Calculated properties

formula & symmetry & functional & shear modulus [GPa] & Young's modulus [GPa] \\
\hline
SnNiAg2O4 & P2/m, No. 10 & r2SCAN+U & 38 & 105 \\
InBiP2S6 & R3, No. 146 & DFT-r2SCAN & 5 & 14 \\
GaMg3N3 & R3m, No. 160 & DFT-r2SCAN & 81 & 201 \\
CuPd2Ti3O & Fd-3m, No. 227 & DFT-r2SCAN & 70 & 187 \\
HfOS & Pnma & r2SCAN+rVV10 & 70 & 173 \\
GaY4La2Li2 & I4/mmm, No. 139 & DFT-r2SCAN & 23 & 56 \\
BaPdAs2O7 & C2/m & r2SCAN+rVV10 & 17 & 44 \\
LiPtSe & F-43m & r2SCAN+rVV10 & 12 & 35 \\
NbGaLaLiN4 & P3_1, No. 144 & DFT-r2SCAN & 60 & 150 \\
Al2CO & I-42d & r2SCAN+rVV10 & 88 & 226 \\
calcite-type GaBO3 & R-3c, No. 167 & r2SCAN+rVV10 & 120 & 304 \\
Mg2FeGaAl2O8 & P2221 & r2SCAN+U & 93 & 239 \\
CaHgTi2O6 & R3 & DFT-r2SCAN & 69 & 180 \\
ZnCuYAs2 & P3m1, No. 156 & DFT-r2SCAN & 36 & 94 \\
Zn2AlPN4 & I-4 & DFT-r2SCAN & 116 & 293 \\
Ca2ScTaO6 & P21/m & DFT-r2SCAN & 97 & 243 \\
Bi2GeO5 & Cmc2_1, No. 36 & DFT-PBEsol & 43 & 108 \\
Sc2CuPS2 & R3m, No. 160 & DFT-r2SCAN & 48 & 123 \\
AlFeF5 & Immm, No. 71 & r2SCAN+U & 34 & 93 \\
Li2SrCa2Ge2Te4Se2 & R-3m & r2SCAN+rVV10 & 29 & 71 \\
Cd2HgSeS2 & Imm2, No. 44 & r2SCAN+rVV10 & 15 & 41 \\
LaCaC4 & P4/mmm, No. 123 & DFT-r2SCAN & 33 & 86 \\
Fe4GeSe6 & P-4m2, No. 115 & DFT-r2SCAN & 14 & 33 \\
Al2RhSc & Cmcm, No. 63 & DFT-PBEsol & 44 & 118 \\